Computed values

DFT (r2SCAN) run on SrCaHf₂O₆ (strontium calcium hafnium oxide) (Imm2) finished: bulk/shear modulus ratio = 1.84, longitudinal sound velocity = 6.34 km s⁻¹, speed of sound (transverse waves) = 3.56 km s⁻¹, mean sound velocity vm = 3.96 km s⁻¹, θ_Debye = 498 K, minimum lattice thermal conductivity = 1.3 W/m·K